DFT results

Compound, Space group, System, measured, Method, Remark, Result
BiSr₂RbO₅, "Immm, no. 71", -, -, r2SCAN+D3(BJ), -, average volume per atom 17.0 A^3/atom
GaIr₃Sc₂, "P-3m1, no. 164", "In substitutional on Ga, 1 in 6", -, r²SCAN, doubtful, N(E) within ~0.4 eV of E_F 0.200 states/eV per atom
Ba2LaRuO6, R-3, "Ti substituting for La, 1 in 4", -, r²SCAN, not the ground state, substitution energy E_sub 0.72 eV
GeSeTe, "C2/m, no. 12", "freestanding sheet, 1 layer", -, HSE06+D3(BJ), -, computed bandgap 0.00 eV
PdLaSi, "I4₁md, no. 109", "(110) face, 12.0 Å film", -, r²SCAN, -, average nearest-neighbour interatomic distance 2.655 angstrom; film thickness measured between the outermost atomic centers 10.32 angstrom; shortest interatomic distance d_min 2.354 angstrom
Al₈Ir₂Mo, "Immm, no. 71", "neutral Mo vacancy, 44-atom cell, from the pure elements", -, r²SCAN, -, E_form 1.23 eV
Sn₄La₁₀O₃, "I4/mmm, no. 139", "neutral La self-interstitial, 34-atom cell", -, optB88-vdW, -, N(E) within ~0.4 eV of E_F 0.864 states/eV per atom
Zn₄Ag, "Immm, no. 71", "(110) face, 9.2 Å film", -, MGGAC, -, N(E) within ~0.2 eV of E_F 0.296 states/eV per atom
RuCaAsF, "P4/nmm, no. 129", "(100) face, 4.0 Å film", -, r²SCAN, -, ionization potential (IP) 4.16 eV
GaTi₃Zr₃Sb₂, "P-62m, no. 189", "Hf substitutional on Ti, 11.1% Hf", -, r²SCAN, -, N(E) within ~0.4 eV of E_F 0.500 states/eV per atom
Zr3S2Te4, P3m1, -, -, r2SCAN+D3(BJ), -, a-axis length 3.873 angstrom; unit-cell parameter c 19.47 angstrom
B₃P₂Sb, "P3m1, no. 156", "neutral B vacancy (site 5 of 6), 48-atom cell", -, r²SCAN, "doubtful: the moment doesn't fit the electron count, so bands are partly filled on this k-mesh", cell spin magnetic moment 1.375 μ_B; largest single-site spin moment (m_max) 0.213 μ_B
ordered HfSe₁.₈Te₀.₂, "P3m1, no. 156", -, -, rVV10, -, N(E) within ~0.4 eV of E_F 0.197 states/eV per atom
β-GaS, P63/mmc, "Fe substituting for Ga, 1 in 16", undoped GaS (P63/mmc): band gap 2.5 eV, HSE06, doubtful, computed width of the largest electronic gap close to E_F 0.933 eV
ThRu4P12, Im-3, "neutral P vacancy, 34-atom cell, from the pure elements", -, GAM, doubtful: it includes the strain energy of another functional's geometry, E_form 2.77 eV
Zn₂MgP₂, -, "thin film exposing the (11-20) face, about 8 Å thick (on the ordered crystal's own axes)", -, OFR2, -, electron affinity χ 3.54 eV
SnCdK₂, "Cmcm, no. 63", "neutral Cd self-interstitial, 32-atom cell", -, r2SCAN+D3(BJ)-ATM, -, computed HOMO-LUMO gap 0.180 eV
VNb₄TaC₃, "P3m1, no. 156", "Si substitutional on C (next to 3 Nb and 3 V), 1 in 12", -, PBEsol, -, substitution energy E_sub 2.57 eV
SiGe₄C₃, "I-42m, no. 121", -, -, PBEsol, -, Debye temperature derived from elastic moduli 618.4 K
Sc₂SbTe, "R3m, no. 160", -, -, rev-vdW-DF2, -, computed bandgap 0.00 eV
Sn₂CdBeP₄, "I-4, no. 82", -, -, PBEsol, doubtful, effective mass of electrons 0.12 m0
BaSn3O4, P-62c, -, -, HSE06, -, E_form -1.69 eV atom⁻¹
Ni₅Si, "P-62m, no. 189", -, -, PBEsol, -, lowest q = 0 optical phonon frequency ν_opt (minus sign if imaginary) 147.5 1/cm
PbCdAsSb, "Cm, no. 8", -, -, rev-vdW-DF2, -, N(E) within ~0.4 eV of E_F 0.196 states/eV per atom
ZnN₂F₂, "C2/m, no. 12", -, -, HSE06+D3(BJ), -, computed width of the largest electronic gap close to E_F 7.274 eV; computed HOMO-LUMO gap 7.274 eV
ordered SnSi₁.₅Ge₁.₅C, "I-4m2, no. 119", "In substitutional on Si (next to 4 C), 1 in 15", -, r2SCAN+SOC, doubtful: it includes the strain energy of another functional's geometry, substitution energy E_sub -1.21 eV
cotunnite-type europium(II) chloride, -, "neutral Eu vacancy, 24-atom cell", -, PBEsol, -, computed width of the largest electronic gap close to E_F 2.233 eV; computed HOMO-LUMO gap 0.000 eV
ordered Ga₀.₆₂₅Al₀.₃₇₅Sb, "Amm2, no. 38", "neutral Ga vacancy (site 2 of 3), 32-atom cell, from the pure elements", -, HSE06, doubtful: it includes the strain energy of another functional's geometry, E_form 3.13 eV
magnesium orthosilicate (Mg₂SiO₄), "P-3m1, no. 164", "Nb substitutional on Mg (site 2 of 2), 1 in 12", "undoped Mg2SiO4 (forsterite, Pnma): band gap 8.4 eV (single crystal)", HSEsol, -, computed width of the largest electronic gap close to E_F 4.153 eV; computed HOMO-LUMO gap 1.977 eV; cell spin magnetic moment 3 μ_B; largest single-site spin moment (m_max) 1.697 μ_B
W3VS5Se3, P3m1, "neutral W vacancy (site 2 of 3), 36-atom cell", -, LDA, -, N(E) within ~0.4 eV of E_F 0.272 states/eV per atom; spin polarization ratio near the Fermi energy -2.31 %; cell spin magnetic moment 1.481 μ_B; largest single-site spin moment (m_max) 0.462 μ_B
LiRh4ZnGa2, P4/mmm, -, -, PET-OMAD-S (machine-learned potential), -, average volume per atom 12.9 A^3/atom
Mg₆S₅Se, "C2/m, no. 12", -, -, HSE12s, -, computed lowest direct bandgap 3.683 eV; m_h* (harmonic average over directions) 0.477 m0